DFT results

[MACE-MPA-0 (machine-learned potential)] Sr2MnO2F2 (I4/mmm) (remark: not the ground state; doubtful: it relaxed to a cell whose proportions differ from the given one's by over 8%): lowest zone-center optical phonon frequency (negative if imaginary) = 108.5 cm-1
[WC] K2CaSn2S4 (C2/m): hole effective mass mh* harmonically averaged over directions = 0.734 m_0